Simulation summary

## Ta4AlGeC2 (P-6m2)
WC results
electronic density of states near the Fermi level (within about 0.2 eV): 0.346 states/eV per atom

## L12 TaCo3
PET-OMat-S (machine-learned potential) results
remark: without LO-TO splitting
highest Γ-point phonon frequency: 245 1/cm

## nickel dibromide, sheet
PBEsol results
electron affinity: 5.13 eV

## Pb2ZrTiO6 (P4mm), +2.4% biaxial strain in the (001) plane
PBEsol results
directional harmonic mean hole mass ⟨1/m_h*⟩⁻¹: 0.550 m0
ΔE vs. the undeformed cell: 8.890 meV per atom
average in-plane stress (tensile positive): 4.701 GPa

## MgSnO2 (P21/m), -1% [010] uniaxial strain
PBEsol results
unit cell dimension a: 4.985 Å
unit cell dimension b: 3.473 Å
lattice parameter c: 7.477 Å
ρ_calc: 4.605 g cm⁻³
mean NN distance: 2.037 Å
minimum first-shell distance around Mg: 1.995 Å

## In7N2P3As2 (Cm)
PBEsol results
formation enthalpy: -0.05 eV atom⁻¹

## SnSSe, sheet
HSE06 results
calculated direct band gap: 1.899 eV

## Fe2Co2Ni (I4mm)
EAM (force field) results
elastic modulus C44: 102.3 GPa

## α-zirconium nitride bromide, in the ZrNI lattice
LDA (VWN) results
directional harmonic mean hole mass ⟨1/m_h*⟩⁻¹: 0.820 m0

## Ga2PAs (Cmm2), -2% uniaxial strain along [100]
PBEsol results
directional harmonic mean hole mass ⟨1/m_h*⟩⁻¹: 0.148 m0
ΔE vs. the undeformed cell: 3.616 meV per atom
axial stress under uniaxial loading (tensile positive): -2.634 GPa

## Bi2SbGaTe6 (Cm), +0.5% (100) biaxial strain
rev-vdW-DF2 results
remark: doubtful
electronic density of states near the Fermi level (within about 0.2 eV): 0.151 states/eV per atom

## Ge2Si (C2/m), +0.5% biaxial strain in the (001) plane
Tersoff (force field) results
remark: without LO-TO splitting
highest Γ-point phonon frequency: 492 1/cm